Simulation summary

BiCr2GdO6 (110) (space group Pmn2_1, orthorhombic) / r2SCAN / specific surface energy 1.41 J/m²
MnAg3 (space group I4/mmm) / r2SCAN / total magnetic moment per atom 0.00 μB/atom
LiHoMgWN4 (space group Pna21) / r2SCAN (remark: 4f moments left out) / total magnetic moment per atom 0.00 μB/atom
S3TaTl (001) (space group Pnma, orthorhombic) / r²SCAN+rVV10 / specific surface energy 0.30 J/m²